Simulation summary

Calculations on the pre-reactive complex in the gas-phase insertion reaction of SiH(CH₃)₃ with SiHCl to give CH₃SiH(CH₃)SiHClCH₃ (spin singlet) with ωB97M-V//ωB97X-D3(BJ) (remark: not checked against measurements) yield a ΔH_298 with respect to the isolated reactants of -39.7 kJ mol⁻¹.
With harmonic transition-state theory on RPBE//rev-vdW-DF2, we obtain for the reaction Ru(C2H5)Cp(CO)2* → RuCp(CO)2* + C2H5* on Ru(0001) precovered with 5.0 O per nm² (periodic surface cell of 1.59 square nanometres) (remark: the barrier may be too high, as the path starts above the reactants' lowest state; may be too fast, as any rise to the separated fragments isn't counted; the reactant is unbound in this method, so this means little) a log₁₀ of the forward rate constant kf (s⁻¹) at 200 °C of 3.1.
Calculations on an O atom (neighbours Ga at 1.86 Å (which has 4 O), Ga at 1.87 Å (4 O), Ga at 1.90 Å (4 O)) in amorphous Ga₂O₃ (a-Ga₂O₃) (quenched sample no. 7, free of defects, convolved with a 1 eV broadening function, energies calibrated on the observed peak of ZnO) with r2SCAN with a full core hole (remark: such values missed their lab check; a learned potential made the glass) yield an O K-edge onset energy (σ = 0.25 Mb) of 533.32 eV, a normalized first moment of the O K-edge XAS spectrum over 528–548 eV of 538.84 eV, an energy position of peak 1 of 3 in the O K-edge X-ray absorption near-edge structure of 534.9 eV, an O K-edge XAS peak position (peak 2 of 3) of 537.1 eV and a hν at O K-edge XAS peak 3 of 3 of 546.7 eV.
Calculations on Ge migration by the interstitial mechanism in monoclinic ZrO2 (space group P21/c) (path: the lowest for long-range travel within one plane, charge 0) with HSE06 (remark: a rival form or path lies close; not checked against measurements) yield a lowest principal value of the elastic dipole difference, saddle point minus orientation-averaged ground state (positive = expansive) of -3.2 eV, a middle principal value of the elastic dipole difference between the transition state and the orientational average of the ground state, positive for expansion of 4.9 eV and a largest principal value of the saddle-point elastic dipole tensor relative to the orientationally averaged ground-state dipole tensor (positive for lattice expansion) of 27.3 eV.
Calculations on inward migration of atomic carbon at the (111) surface of molybdenum (1.9 × 10¹⁴ C atoms/cm², from the preferred adsorption site to the preferred site up to 2.15 Å below the surface) with r2SCAN+rVV10 + harmonic transition-state theory on rescaled rev-vdW-DF2 geometries and vibrations (remark: the same calculation in rev-vdW-DF2 missed its lab check) yield a log₁₀(k/s⁻¹) at 200 °C of -13.8, a log₁₀(k/s⁻¹) at 300 °C of -9.1 and a log₁₀(k/s⁻¹) at 400 °C of -5.9.
Calculations on a suspended (110)-oriented film, 0.62 nm in thickness, of cubic CoSi (space group P2₁3) (12 atomic layers, Si-terminated on both faces and cut 0.58 Å above the next Co/Si layer, with an ordered Cl adlayer of 3.7 atoms/nm² on the top face) with RPBE on rescaled r2SCAN geometries (remark: this method missed its lab check on elements' work functions) yield a mean work function φ (upper and lower surfaces) of 4.70 eV.
With LAK with a full core hole on r2SCAN geometries, we obtain for an O atom (neighbours Zn at 1.94 Å (which has 4 O), Zn at 2.05 Å (4 O), In at 2.07 Å (5 O), Zn at 2.13 Å (4 O); 1.94 Å from the defect) at an O vacancy (charge +2; the missing O was bonded to 1 In, 1 Ga and 1 Zn; nearest metals Zn at 1.9 Å, In at 2.2 Å, Zn at 2.5 Å, Ga at 3.1 Å and Zn at 3.4 Å) in amorphous InGaZnO₄ quenched at 270 K/ps (1 eV broadening, energies calibrated against the measured ZnO peak) (remark: such values missed their lab check; a learned potential made the glass; includes a lasting rearrangement of the glass) an O K-edge onset energy (σ = 0.25 Mb) of 531.44 eV, a normalized first moment of the O K-edge XAS spectrum over 528–548 eV of 538.59 eV, an energy position of peak 1 of 4 in the O K-edge X-ray absorption near-edge structure of 533.4 eV, an O K-edge XAS peak position (peak 2 of 4) of 539.3 eV, a hν at O K-edge XAS peak 3 of 4 of 542.8 eV and an O K-edge XAS peak position (4th of 4 peaks) of 545.2 eV.
With ωB97M-V/SMD//B3LYP-D4, we obtain for Si–N bond rupture upon HCl attack on the silicon nitride model compound Si(NH₂)₂F-NHSiH₃ in aqueous media (3 extra explicit H2O, [preassociated etchant] = 1 M, associative mechanism) (remark: this method missed its lab check; probably overstates the barrier, as another protonated group would leave first; another of the molecules may react from a side branch more easily; ωB97M-V's Si-N barriers are far below those from measured etch rates) a gas-phase electronic energy term in the Gibbs free energy barrier ΔG‡ at 25 °C of 32.4 kJ mol⁻¹, a solvation part of ΔG_act (continuum model, T = 25 °C) of 42.4 kJ mol⁻¹, a zero-point correction to the Gibbs free energy barrier at 25 °C of -3.4 kJ mol⁻¹, a thermal correction to ΔH‡ at 25 °C (ZPE not included) of -2.0 kJ mol⁻¹ and a −TΔ‡S (25 °C) of 3.9 kJ mol⁻¹.
Calculations on interstitial hydrogen in amorphous indium hafnium zinc oxide (In:Hf:Zn = 3:1:2) (mean value over the sites) with DD-PBE0 + transition-state theory with r2SCAN prefactors (remark: a learned potential made the glass; not checked against measurements; leaves out hops that are too fast for the theory, which lowers the mean) yield a log10 of the proton hop rate (s⁻¹) to another O, lowest-barrier hop, charge state +1, 400 °C of 8.5.
Calculations on an O atom (bonded to 4 In; 3.90 Å from the defect) at an O vacancy (charge +2; the missing O was bonded to 4 In; nearest metals In at 2.3 Å, In at 2.7 Å, In at 2.7 Å, In at 2.8 Å and In at 3.4 Å) in amorphous In-Zn-O with In:Zn = 5:1 with LAK on r2SCAN geometries (remark: such values missed their lab check; a learned potential made the glass) yield a nuclear quadrupole coupling constant C_Q of ¹⁷O of -2.74 MHz.
Calculations on the reaction Ni(iPr-amd)2* → Ni(CH3CH(CH3)NC(CH2)NCH(CH3)CH3)(iPr-amd)* + H* on Ni/Si-terminated NiSi(111) precovered with 7.8 Ni per nm² (1.54 nm² cell, iPr-amd: N,N'-diisopropylacetamidinate) with rev-vdW-DF2 (remark: the surface itself rearranges; close to its periodic image, so may depend on the cell's size) yield a carbon-hydrogen distance in the activated complex (bond being broken) of 1.59 Å, an imaginary frequency of the transition state (magnitude, rigid slab) of 1026 1/cm, a net QTAIM charge on the adsorbate in the transition state of -1.24 e and a zero-point energy contribution to the forward activation barrier of -0.18 eV.
Calculations on the aqueous oxidation of the Ge-Ge bond of Ge(OGeH3)3-GeH3 (a cluster model of germanium under its native oxide) by peracetic acid (3 extra explicit H2O, [etchant] = 1 M, multistep oxidation pathway) with PBE0-D3(BJ)/SMD//B3LYP-D4 (remark: this method missed its lab check; the change with temperature is unreliable; B3LYP-D4 and ωB97M-V disagree, so the saddle may be misplaced; ωB97M-V's barriers for Ge and SiGe are far above those from measured etch rates) yield a base-10 logarithm of the per-bond Eyring rate in s⁻¹ at 80 °C and an etchant concentration of 1 mol L⁻¹ of -2.4.
Calculations on oxygen interstitial (O_i) in amorphous In₂O₃ (site hosting a peroxo group at defect charge 0, each O bound to two In (2.12, 2.20 Å for one and 2.17, 2.21 Å for the other), Fermi level at the bottom of the conduction band, with respect to 1/2 O₂) with HSE06 (relaxed in HSE06) (remark: a learned potential made the glass; not checked against measurements, and a related check on crystals missed; one site in one model; includes a lasting rearrangement of the glass) yield a charged-state formation energy (q = -1) of 0.60 eV and a charged-state formation energy (q = -2) of -0.48 eV.
Calculations on Si on Hf's site next to a vacancy of O in HfO2 (space group Pca21) (charge -3, spin 1/2, on the O site with 3 Hf at a mean 2.10 Å, about C1 symmetry, nucleus: Hf with 6 O at 2.03 to 2.23 Å, 3.14 Å from the atom with the most spin) with PBEsol on HSE06 geometries (remark: hardly checked against measurements for such a metal; the electron may be partly the host's own; the orbital term is left out, and may be large; the isotropic part lacks core polarization) yield a ¹⁷⁷Hf isotropic hyperfine parameter a_iso of 175 MHz and a ¹⁷⁷Hf anisotropic hyperfine parameter b (A∥ = a + 2b) of 9.71 MHz.
Calculations on an O dangling bond (backed by two Al) with added H near the interface of amorphous Al2O3 on monolayer MoS2 (1.3 Å into the amorphous Al2O3 from interface 1) with HSE06+D3(BJ) (remark: one site in one model; the defect moves or rebonds away from this site; a lower structure may be missing; not checked against measurements) yield an energy released on binding a free H atom, Fermi level at the middle of the monolayer MoS₂ band gap of 4.42 eV and a binding energy of H relative to the free atom (positive = bound), Fermi energy at the conduction band edge of monolayer MoS₂ of 3.36 eV.
With r2SCAN+rVV10, we obtain for a single W adatom on Pt(111) with a quarter monolayer of S (remark: it has partly or wholly broken a bond of the surface; the program warned about an electronic state; the added element's arrangement is assumed) a d_min(adatom–S) at the saddle point of the lowest-energy hopping path of 2.13 Å, a perpendicular height at the transition state for the most favourable hop, referenced to the clean surface's highest atom of 0.16 Å, a Bader charge at the saddle point of the lowest-barrier hop of 1.55 e and a magnitude of the adatom's Hirshfeld spin moment at the transition state of the lowest-barrier hop of 0.00 μ_B.
With ωB97X-D3(BJ), we obtain for the addition CrO₂Cl₂(g) + SiH₂Cl₂(g) → CrO(SiH₂ClO)Cl₃(g) a net atomic charge of Cr in the product from Hirshfeld population analysis of 0.66 e and a net atomic charge of Si in the product from Hirshfeld population analysis of 0.42 e.
With r2SCAN+rVV10//rev-vdW-DF2, we obtain for PH₃ surface species on a Mo₅Si₃(110) slab with silicon termination (remark: the same calculation in rev-vdW-DF2 missed its lab check on binding energies) a ΔG of adsorption at 200 °C and a pressure of 10 Pa, harmonic adsorbate model of -0.32 eV, a ΔG of adsorption at 300 °C and a pressure of 10 Pa, harmonic adsorbate model of -0.08 eV and a ΔG of adsorption at 400 °C and a pressure of 10 Pa, harmonic adsorbate model of 0.17 eV.
Calculations on Zn at the coincidence interface of Mo(110) with two sheets of graphene (one solute per 1.12 nm² of interface, 16:22 surface-cell match, rotation angle 6.2°, graphene under -0.1% and -2.6% in-plane strain) with RPBE+D4 (remark: the same calculation in r2SCAN missed its lab check; an idealized interface, with no sites tried inside the graphene; its dispersion energy is unsure; its electronic state is unsure) yield a Rice-Wang strengthening potency per solute atom for solute remaining on graphene after fracture (negative for an embrittler) of 1.31 eV.
Calculations on a Wulff-shaped particle of θ (C2/m) Al2O3 (bare, from bulk and surface energies alone) with PBEsol on r2SCAN+rVV10 geometries (remark: the same calculation in r2SCAN+rVV10 missed its lab check) yield an equivalent sphere diameter below which it is more stable than the α (corundum, R-3c) phase (at that phase's density) of 3.9 nm.
Calculations on the reaction SiH3Cl* → SiH3* + Cl* on Si-terminated tetragonal WSi2(112) precovered with 4.0 N(CH3)2 per nm² (1.24 nm² cell) with rev-vdW-DF2 (remark: the barrier may be too high, as the path starts above the reactants' lowest state) yield a silicon-chlorine distance in the activated complex (bond being broken) of 2.34 Å, an imaginary frequency of the transition state (magnitude, rigid slab) of 178 1/cm, a net QTAIM charge on the adsorbate in the transition state of -0.28 e and a zero-point energy contribution to the forward activation barrier of -0.02 eV.
With r²SCAN, we obtain for 4H-SiC (P63mc) with Cd on 2.78% of the Si sites (1.3×10²¹ cm⁻³) (periodic array of neutral dopants, site beside 4 C (hexagonal), at the undoped r2SCAN lattice, site symmetry 3m, no spin-orbit coupling) (remark: not checked against measurements; another form is close in energy, and other methods may prefer it; the valence band edge is ill-defined) a theoretical lowest minority-spin in-gap impurity band centre, E − E_VBM of 0.13 eV, a theoretical EIB,bottom − EV for the lowest minority-spin impurity band in the gap of -0.15 eV, a theoretical lowest minority-spin in-gap IB top above the VBM of 0.34 eV, an occupancy of the lowest minority-spin impurity band in the band gap of 97 %, a localisation on the Cd atom of the lowest minority-spin in-gap impurity band of 19 % and a weight of the lowest minority-spin in-gap impurity band on the atoms neighboring Cd of 38 %.
With optB86b-vdW on r2SCAN geometries, we obtain for vacancy-mediated migration of silicon in hexagonal Ta₂AlC (space group P6₃/mmc) (occupying the Al lattice site, associated with a missing Al atom) (remark: not checked against measurements) a binding energy of the solute–vacancy pair (positive values mean binding) of 0.18 eV.
With ωB97X-D3(BJ), we obtain for RhH(acac)(SH) formation from Rh(acac) and H₂S via gas-phase oxidative addition (acac: acetylacetonate) (remark: a ground state's spin is unsure) a TS entropy at 298 K and 1 bar relative to separated reactants (singlet pathway, step 2 of 2) of -166.2 J/(mol K) and a ΔZPVE (TS minus isolated reactants, singlet PES, step 2 of 2) of 4.1 kJ mol⁻¹.
With r2SCAN-D4/SMD//B3LYP-D4, we obtain for HF₂⁻-mediated Si–O bond scission in the SiO₂ model cluster SiF₃-OSi(OH)₃ in water (6 additional explicit water molecules, 1 M etchant, associative mechanism) (remark: this method missed its lab check) a Gibbs free energy of the fourth transition state (Si-O bond cleavage) relative to the separated reactants at 25 °C of -23.7 kJ mol⁻¹ and a ΔG of the product complex vs. separated reactants (25 °C) of -49.4 kJ mol⁻¹.
Calculations on the gas-phase dissociative electron attachment e⁻ + La(NH2)(OiPr)2 → La(OiPr)2⁻ + NH2 with r2SCAN-D4//ωB97X-D3(BJ) (remark: not checked against measurements) yield a thermochemical threshold at 0 K of 3.12 eV.
Calculations on the 14 O atoms (those within 4 Å of the defect) at an O vacancy holding one H (charge +1; as H on metal; the missing O was bonded to 2 In, 1 Ga and 1 Zn; nearest metals Ga at 1.8 Å, Zn at 2.1 Å, In at 2.2 Å, In at 2.5 Å and In at 3.4 Å) in non-crystalline In–Ga–Zn oxide with [In]:[Ga]:[Zn] = 3:2:1 with r²SCAN (remark: not checked against measurements; a learned potential made the glass; without the cell's charged background, about 0.2 eV higher per unit of positive charge) yield a mean initial-state ΔEB(O 1s) relative to the same atoms with no defect of 0.17 eV.
With r2SCAN+rVV10, we obtain for the reaction Sc* + F* + HCOOH(g) → Sc(HCOO)* + HF(g) at a top Sc atom (originally bonded to 6 F) on ScF₃(100) surface at a six-coordinate site (in-plane supercell area: 1.62 nm2) (remark: not checked against measurements) an energy change on ligand uptake of -0.75 eV.
Calculations on vacancy-mediated migration of silicon in cubic NiAl (space group Pm-3m) (starting pair Si_Ni–V_Ni, lowest pair with Si at Al's site, elemental or spontaneous-vacancy rich limits, no competing compounds) with RPBE on r2SCAN geometries (remark: the same calculation in r2SCAN missed its lab check; an upper bound; diffusion in real samples may be far faster) yield an activation energy of diffusion with equilibrium vacancies, Ni-rich of 2.74 eV and an activation energy of diffusion with equilibrium vacancies, Al-rich of 1.70 eV.
With rev-vdW-DF2, we obtain for the reaction SiCl4* → SiCl3* + Cl* on Ru/Si-terminated CsCl-type RuSi(110) precovered with 16.5 Ru per nm² (0.97 nm² cell) (remark: this method missed its lab check on clean surfaces' barriers; the program warned about an electronic state; the saddle is mainly another motion than the bond's breaking; it binds differently on the clean surface; DFT didn't follow the whole path; the clean surface's value is doubtful; further bonds break past the saddle) a ΔΔE_TS (covered − clean, each vs. gas phase) of -0.84 eV.
With r2SCAN+rVV10, we obtain for a 2-atom Pd cluster on monolayer MoSe2 (lowest form found, unreacted with the surface) (remark: this method missed its lab check; this method wrongly makes the bulk metal magnetic) a per-atom energy with the bulk metal as zero of 1.91 eV.
Calculations on Cu on Ta's site in ferroelectric LiTaO3 (space group R3c) with DD-RSH-CAM (remark: a further charge may be stable; the carriers may be the host's own; a charge may not be stable; this method missed its lab check) yield a maximum stable charge state, q_max of 4 e.